Compound	Space group	System	Theory	Remark	Result
rhombohedral CoCu2Al4	R-3m, no. 166	-	EAM (force field)	doubtful: it relaxed to a cell whose proportions differ from the given one's by over 8%	lowest optical-branch frequency at the BZ center (negative for an imaginary mode) 49.70 cm⁻¹
hexagonal Ti3Ir2NiSi3	P-62m, no. 189	-	r²SCAN	-	theoretical density 8.952 g/cm³; average nearest-neighbor distance 2.509 Å; unit cell dimension a 7.028 Å; c lattice constant 2.910 Å; Si–neighbour distance averaged over the 12 closest atoms 2.713 Å
tetragonal YRhAu2	I-4m2, no. 119	-	PET-MAD-S 1.6 (machine-learned potential)	-	atomic volume 18.5 A^3/atom
cubic La3ScO	Pm-3m, no. 221	neutral point defect v_La, 35-site supercell	LDA	-	N(E) within ~0.4 eV of EF 1.051 states/eV per atom
orthorhombic Ba3Sr3Mg2	Immm, no. 71	(100) facet, 8.9 Å slab	r²SCAN+SOC	doubtful: it includes the strain energy of another functional's geometry	surface formation energy 0.38 J/m2
triclinic Pd2Ni	P-1, no. 2	-	r²SCAN	-	atomic volume 13.8 A^3/atom
tetragonal Nb6VPd	I4/mmm, no. 139	(100) facet, 11.4 Å slab	optB88-vdW	-	workfunction 4.58 eV
tetragonal Ge5Si7	P-4m2, no. 115	neutral point defect Ge_i, Ge-rich case, periodic cell with 48 atoms	PET-MAD-S 1.6 (machine-learned potential)	-	E_f 3.99 eV